Computed values

## bare GaAs(110), etch step NF3(g) → F (on 1 Ga) + NF2 (on 1 As) (NF3 breaking its N-F bond), 1.35 nm² cell
transition-state theory on HSE06-D3(BJ)//r2SCAN+rVV10 results
remark: not checked against measurements
log10(r/s⁻¹) for barrier crossing per vacant site from the gas at 1 Torr and 25 °C: -1.3
log10(r/s⁻¹) for barrier crossing per vacant site from the gas at 1 Torr and 250 °C: 0.3
log10(r/s⁻¹) for barrier crossing per vacant site from the gas at 1 Torr and 600 °C: 1.3
base-10 logarithm of the first-order rate constant in s⁻¹ for reaction of the adsorbed reactant at 25 °C: 6.8
base-10 logarithm of the first-order rate constant in s⁻¹ for reaction of the adsorbed reactant at 250 °C: 9.3

## α-cristobalite SiO2(101) with 4.9 single silanols per nm², reaction Sn-O-H* + SiCl4 → Sn-O-SiCl3* + HCl (next cycle's ligand exchange; following O-H* + SnCl4 → O-SnCl3* + HCl and then O-SnCl3* + H2O → O-SnCl2(OH)* + HCl and then O-SnCl2(OH)* + H2O → O-SnCl(OH)2* + HCl and then O-SnCl(OH)2* + H2O → O-Sn(OH)3* + HCl; the grafted Sn is bonded to one O and one OH of the surface), 1.63 nm² cell
transition-state theory on r2SCAN+rVV10 results
remark: this method missed its lab check on barriers; a higher saddle may lie on the way; the starting surface has a lower form
log10(r/s⁻¹) per free site from the gas at 1 Torr and 100 °C: 1.3
log10(r/s⁻¹) per free site from the gas at 1 Torr and 200 °C: 1.1
log10(r/s⁻¹) per free site from the gas at 1 Torr and 300 °C: 1.1
log10(r/s⁻¹) per free site from the gas at 1 Torr and 400 °C: 1.0
log10 of the first-order rate constant in s⁻¹ for barrier crossing from the adsorbed state at 100 °C: 5.9
log10 of the first-order rate constant in s⁻¹ for barrier crossing from the adsorbed state at 200 °C: 7.0

## clean InAs (110), reaction PH3(g) → PH2* + H* (dissociative adsorption; PH2 goes to the In atom and H to the As atom) at two bonded surface atoms (bare In and bare As), 1.57 nm² supercell
transition-state theory on r2SCAN+rVV10 results
remark: this method missed its lab check on barriers
log10(rate/s⁻¹) per free site from the gas at 1 Torr, 400 °C: -2.4
log10(rate/s⁻¹) per free site from the gas at 1 Torr, 550 °C: -1.4
log10(rate/s⁻¹) per free site from the gas at 1 Torr, 700 °C: -0.7
log₁₀ of the first-order rate constant for reaction from the adsorbed state, in s⁻¹, at 400 °C: 2.6
log₁₀ of the first-order rate constant for reaction from the adsorbed state, in s⁻¹, at 550 °C: 4.4
log₁₀ of the first-order rate constant for reaction from the adsorbed state, in s⁻¹, at 700 °C: 5.6

## (-111)-oriented β-ZrF4 surface, ligand transfer F* + SiCl2(CH3)2 → Cl* + SiFCl(CH3)2, which hands Cl to a top Zr atom (originally bonded to 6 F), 1.80 nm² supercell
transition-state theory on HSE06-D3(BJ)//r2SCAN+rVV10 results
remark: r2SCAN+rVV10 missed its lab check on barriers; the barrier may be largely the molecule's release from another site
log10(rate/s⁻¹) per free site, from the gas at 1 Torr and 150 °C: -5.1
log10(rate/s⁻¹) per free site, from the gas at 1 Torr and 250 °C: -4.1
log10(rate/s⁻¹) per free site, from the gas at 1 Torr and 350 °C: -3.4
log10 of the first-order rate constant in s⁻¹ for reaction of the adsorbed reactant at 150 °C: -0.6
log10 of the first-order rate constant in s⁻¹ for reaction of the adsorbed reactant at 250 °C: 1.8
log10 of the first-order rate constant in s⁻¹ for reaction of the adsorbed reactant at 350 °C: 3.4